Computed values

According to r²SCAN, Ca2Hg3Zn2F10 (space group P-1) has a density of 6.28 g/cm³, an energy above competing phases of 74 meV/atom and a cohesive energy of 3.67 eV/atom.
Experiment gives K2Au2SnS4 (P-1) a density of 4.941 g/cm³ (triclinic, X-ray density from lattice parameters). At the r2SCAN+rVV10 level, K2Au2SnS4 (space group P-1) shows a density of 5.02 g/cm³, an energy above competing phases of -14 meV/atom and a cohesive energy of 3.59 eV/atom.